Simulation summary

When Ba3Ga2Ge2 (Immm) is calculated with isotropic Eliashberg theory in r2SCAN, the superconducting temperature by isotropic Eliashberg theory in r2SCAN, with any correction for spin-orbit coupling is 0.1 K.

We ran a photodiode's simulation (drift-diffusion, with G0W0's gap and AMSET on r2SCAN's bands) on GeSe2 (Fdd2) (wavelength: 470, thickness: 400, diameter: 20, bias: 0.8, gap: G0W0, bands: semilocal) and found that its quantum efficiency at 470 nm is 0.00 % and its bandwidth-efficiency product is 0.00 GHz.

When tetragonal AgAlTe$_2$ (silver aluminum telluride) (I$\bar{4}$2d) is calculated with r2SCANh, the static dielectric constant is 9.

We ran r²SCAN on tetragonal Ca$_2$ScNi$_7$P$_3$ (I$\bar{4}$m2) and found that its resistivity at 300 K of a square wire 8 nm wide in r2SCAN, with any correction for spin-orbit coupling is 38.8 μΩ cm, its Drude lifetime of the electrons at 300 K in r2SCAN, with any correction for spin-orbit coupling is 16.3 fs, its phonon-limited resistivity at 77 K by Ziman's formula in r2SCAN, with any correction for spin-orbit coupling is 5.71 μΩ cm, its plasma energy in r2SCAN, with any correction for spin-orbit coupling is 2.69 eV, its rise of the phonon-limited resistivity with temperature at 300 K is 0.378 % per K and its ratio of the highest to the lowest resistivity by direction in r2SCAN, with any correction for spin-orbit coupling is 8.07.

We ran r²SCAN on orthorhombic LaIrIn$_2$ (Cmcm) and found that its net magnetic moment is 0.0 μB/atom.

When orthorhombic Ta$_7$Mo$_5$ (Cmmm) is calculated with r²SCAN, the bulk modulus is 230 GPa.

When rhombohedral PdPtTe$_3$ (R$\bar{3}$m) is calculated with r2SCAN+rVV10, the formation energy is -0.4 eV/atom.

We ran r²SCAN on Ba3Ga2Al3 (P63/mmc) and found that its formation energy is -0.4 eV/atom.

We ran r2SCAN+rVV10 on the (102) facet of tetragonal Zn$_2$SiTe$_4$ (I$\bar{4}$) and found that its surface energy is 0.6 J/m2.

We ran r²SCAN on ScRuB4 (Cmmm) and found that its theoretical band gap is 0.0 eV.

When the (010) facet of monoclinic ZnMnCl$_4$ (P2$_1$/c) is calculated with r2SCAN+U+rVV10, the surface energy is 0.2 J/m2.

When the (001) facet of orthorhombic Rb$_2$Sn$_3$O$_7$ (Pnma) is calculated with r²SCAN, the ionization energy is 5.0 eV.